Q: What does rev-vdW-DF2 give for Rh(CH3)(PF3)2 adsorbed on Rh(111) (remark: this method missed its lab check)?
A: The reaction energy of formation from solid rhodium and the gases CH₄, HF, PH₃ and H₂ is -4.36 eV.

Q: What does r2SCAN ΔSCF on r2SCAN+rVV10 geometries give for a C atom (in C2H5; bonded to 2 H and C, and to Ge of the surface) of reacted ZnEt2 (split into C2H5Zn (on Ge) and C2H5 (on Ge)) on clean (100) surface of germanium with p(2×2) ordering of buckled dimers (adsorbed at a surface density of 0.78 × 10¹⁴ per cm²) (remark: not checked against measurements; other products may be lower)?
A: The core-level C 1s binding-energy shift (relative to C bonded to 2 H, C and Zn in gaseous ZnEt2) is -0.56 eV, the initial-state part of the C 1s shift (relative to C bonded to 2 H, C and Zn in gaseous ZnEt2) is 1.41 eV and the final-state (screening) part of the C 1s shift (relative to C bonded to 2 H, C and Zn in gaseous ZnEt2) is -1.97 eV.

Task: estimate the r2SCAN+rVV10 result for the reaction O-H* + Ru(chd)(CO)3 → O-Ru(CO)3(chd·H)* (Ru(chd)(CO)3 = tricarbonyl(1,3-cyclohexadiene)ruthenium) at a full inhibitor layer of (dimethylamino)trimethylsilane (bound by SiMe3(NMe2) + H* → SiC3H9* + C2H7N; 2.8 per nm²), less one molecule per cell, on OH-terminated amorphous SiO₂ (4.1 OH nm⁻²) (1.45 nm² periodic slab model) (remark: one patch of a glass that a learned potential made; the slab has a lower form).
Answer: reacting H–C bond distance at the saddle point 1.25 angstrom, reacting Ru–O bond distance at the saddle point 2.81 angstrom, reacting O–H bond distance at the saddle point 1.45 angstrom and reacting Ru–C bond distance at the saddle point 2.46 angstrom

Task: estimate the CCSD(T)//ωB97X-D3(BJ) result for the gas-phase dissociative electron attachment e⁻ + GeHBr3 → GeHBr2 + Br⁻ (remark: not checked against measurements).
Answer: thermochemical threshold Eth(0 K) 0.03 eV

Q: What does HSE06 on r2SCAN geometries give for the (0001) 4SSF(4,4) in SiC (space group P6₃mc) (4H polytype, Zhdanov stacking sequence running towards the silicon face, periodically repeated at 60 Å intervals)?
A: The theoretical bandgap narrowing is 0.520 eV, the valence band edge shift with respect to the perfect crystal is 0.038 eV, the ΔEc relative to the perfect crystal (positive = higher in energy) is -0.482 eV and the theoretical band gap of the unfaulted crystal is 3.139 eV.

Q: What does rev-vdW-DF2//r2SCAN+rVV10 give for the reaction MoOCl4 → MoOCl3* + Cl* at a full inhibitor layer of 3-hexyne (bound by hexyne → C6H9* + ½ H2; 3.3 per nm²) on bare Mo(110) (1.54 nm² cell) (remark: not checked against measurements; a product has no bond to the surface, and might desorb)?
A: The adsorbed-product state energy with respect to the isolated reactants is -1.80 eV.

Task: estimate the HSE06 result for a native O interstitial in B4 ZnO (charge +1, spin 1/2, about C1 symmetry, nucleus: O with 1 O at 1.32 Å and 2 Zn at 2.07 Å, part of the defect and with the most spin, mean of 2 alike).
Answer: a_iso(¹⁷O) -39.7 MHz, b(¹⁷O) in A∥ = a + 2b -79.0 MHz, ¹⁷O NQCC 15.2 MHz, η 0.84, Voronoi spin population of the atom 0.436 electrons and s-projected spin magnetization within the atom's PAW sphere 0.007 electrons

Task: estimate the RPBE result for a silicon dangling bond with three silicon back bonds near the interface of HfO₂ on SiO₂/Si(001) (0.6 Å into the Si from interface 4, the lower (001) face of Si against SiO2, total charge 0, reaction: Si-H + H2O → Si-OH + H2) (remark: one path at one site in one model; an end point may not be fully relaxed; the products have a lower arrangement; not checked against measurements).
Answer: final-state energy relative to the isolated neutral passivated site and gas-phase H₂O 0.83 eV

Task: estimate the HSE06 result for an adatom of Se on the Se face on free-standing monolayer WSSe (Janus 2H) (remark: not checked against measurements).
Answer: neutral-state formation energy with the Se chemical potential set to elemental solid Se 1.46 eV

Task: estimate the r²SCAN result for Si on Ga's site next to a vacancy of Zn in InGaZnO4 (space group P2/m) (Ga and Zn ordered in rows, charge -1, C1 symmetry, local vibrational mode: the 4th highest of 4) (remark: its lab check passed, but had no case like this).
Answer: harmonic vibrational frequency shift on substituting ³⁰Si for the defect's ²⁸Si -7.9 cm^-1 and ¹⁶O → ¹⁸O isotope shift of the harmonic frequency for an O atom 1.67 Å from the defect Si atom -21.9 cm^-1

Q: What does transition-state theory on optB88-vdW//r2SCAN+rVV10 give for butanethiol adsorbed on bare Ru(10-10) (0.92 nm² cell) (remark: not checked against measurements; its electronic state is in doubt; r2SCAN+rVV10's magnetism here may be an artefact)?
A: The kB T² d ln k_des/dT for molecular desorption at 250 °C is 1.99 eV, the lg(k_des/s⁻¹), molecular desorption, T = 150 °C is -5.4, the lg(k_des/s⁻¹), molecular desorption, T = 250 °C is -0.8, the lg(k_des/s⁻¹), molecular desorption, T = 350 °C is 2.3 and the lg(k_des/s⁻¹), molecular desorption, T = 450 °C is 4.4.

Task: estimate the ωB97M-V/SMD//B3LYP-D4 result for the aqueous-phase H₂O₂ oxidation of the SiH(SiH₃)₂-SiH₃ cluster model of Si at its Si-Si bond (reactants plus 3 explicit H2O, etchant conc. 1 M, multistep oxidative route) (remark: this method missed its lab check).
Answer: Gibbs energy change ΔG for forming the prereaction complex from the separated reactants at 25 °C 27.0 kJ mol⁻¹, G(intermediate) − G(separated reactants) with the bond still intact at 25 °C 103.6 kJ mol⁻¹, G(TS2) − G(separated reactants) for Si–O bond making, Si–Si and O–O bond breaking and H transfer at 25 °C 132.2 kJ mol⁻¹ and G(product complex) − G(separated reactants) at 25 °C -451.0 kJ mol⁻¹